Simulation summary

[DFT-PBE] CsLi₅Se₃ (P4/nmm, no. 129): enthalpy of formation = -1.23 eV/atom
[DFT-r2SCAN] LiNiBi (F4̄3m, no. 216): enthalpy of formation = -0.16 eV/atom
[DFT-r2SCAN] LiTl(CO₃)₂ (R3̄, no. 148): enthalpy of formation = -1.47 eV/atom
[r2SCAN+U] RbFe(SeO₃)₂ (P6₃mc, no. 186): enthalpy of formation = -1.36 eV/atom
[DFT-PBEsol] LiAgO2 (C2/m): enthalpy of formation = -0.81 eV/atom
[DFT-r2SCAN] Zr3Te3S2 (R-3m): enthalpy of formation = -1.36 eV/atom
[r2SCAN+rVV10] Sr2CuO3 (Immm): enthalpy of formation = -2.38 eV/atom
[DFT-r2SCAN] Nb₅B₁₂ (R3̄m, no. 166), spin-unpolarized: enthalpy of formation = -0.72 eV/atom
[r2SCAN+rVV10] PtSnF₈ (C2, no. 5): enthalpy of formation = -2.01 eV/atom
[DFT-r2SCAN] K2BaSnSe4 (I-42m): enthalpy of formation = -1.39 eV/atom
[r2SCAN+rVV10] Ca₃Tl (Fm3̄m, no. 225): enthalpy of formation = -0.21 eV/atom
[DFT-r2SCAN] Hg₂Os₂O₇ (Fd3̄m, no. 227): enthalpy of formation = -0.90 eV/atom
[DFT-r2SCAN] Mn₂Fe₂PdZn (P4/nmm, no. 129): enthalpy of formation = -0.17 eV/atom
[r2SCAN+rVV10] AgSnF6 (P-1): enthalpy of formation = -2.20 eV/atom
[HSEsol] CuHS (P2₁2₁2₁, no. 19): enthalpy of formation = -0.29 eV/atom
[DFT-r2SCAN] TiFe₂Zn (Fm3̄m, no. 225): enthalpy of formation = -0.03 eV/atom